We ran LAK on r2SCAN geometries on an O atom (bonded to 3 In and 1 Ga at 1.95 to 2.26 Å) in a-InGaZnO4 model prepared by cooling at 3 K/ps (quenched structure 7, no defects) (remark: such values missed their lab check; a learned potential made the glass) and found that its ¹⁷O quadrupolar coupling constant C_Q is 2.25 MHz.

We ran r2SCAN on an O atom (bonded to 2 In and 1 Ga; 2.80 Å from the defect) at an O vacancy (charge 0; the missing O was bonded to 3 Ga; nearest metals Ga at 1.5 Å, Ga at 1.7 Å, Ga at 2.5 Å, In at 3.0 Å and Ga at 3.3 Å) in a-In-Ga-O (cation ratio In:Ga = 1:1) (remark: such values missed their lab check; a learned potential made the glass; the sign means little, as η is near 1) and found that its ¹⁷O quadrupolar coupling constant C_Q is -4.02 MHz and its EFG asymmetry parameter η is 0.97.

When an O atom (bonded to 1 In and 3 Zn; 3.50 Å from the defect) at an O vacancy holding one H (charge +1; as H on metal; the missing O was bonded to 1 In, 1 Ga and 2 Zn; nearest metals Zn at 1.6 Å, In at 2.0 Å, Ga at 2.5 Å, Zn at 3.1 Å and Zn at 3.3 Å) in In-Ga-Zn oxide (amorphous, 1:1:2 metal atomic ratio) is calculated with r2SCAN (remark: such values missed their lab check; a learned potential made the glass; includes a lasting rearrangement of the glass), the ¹⁷O quadrupolar coupling constant C_Q is -1.48 MHz and the EFG asymmetry parameter η is 0.82.

We ran r2SCAN on an O atom (bonded to 2 In and 3 Zn at 2.00 to 2.39 Å) in a-In-Zn-O (cation ratio In:Zn = 1:3) (quenched structure 2, no defects) (remark: such values missed their lab check; a learned potential made the glass) and found that its ¹⁷O quadrupolar coupling constant C_Q is -2.44 MHz and its EFG asymmetry parameter η is 0.81.